First-principles data

Q: What does r2SCAN+rVV10 give for UTeI (Pmmn, orthorhombic)?
A: The average electron effective mass is 0.68 m_e.

Task: estimate the r2SCAN+rVV10 result for RbKGeSe3 (P-1).
Answer: zz component of the Rb electric-field-gradient tensor in its principal axis system 2.89 ×10²¹ V/m², (Vxx − Vyy)/Vzz at the Rb site 0.57, magnitude of CQ(Rb) 9.32 MHz, highest-frequency Rb NQR line 4.91 MHz, zz component of the K electric-field-gradient tensor in its principal axis system 0.83 ×10²¹ V/m² and (Vxx − Vyy)/Vzz at the K site 0.55